GaAlCuAgSe₂Te₂ (No. 5), 1/1 SL; HSE06; Ga–neighbour distance averaged over the 4 closest atoms 2.542 Å; Al–neighbour distance averaged over the 4 closest atoms 2.511 Å
AlGaTe3 (Imm2), 1 + 1 superlattice; HSE06; Ga–neighbour distance averaged over the 4 closest atoms 2.649 Å
GaAlAu₂Ba (No. 11), 2/2 SL; r²SCAN; Ga–neighbour distance averaged over the 4 closest atoms 2.665 Å; Al–neighbour distance averaged over the 4 closest atoms 2.636 Å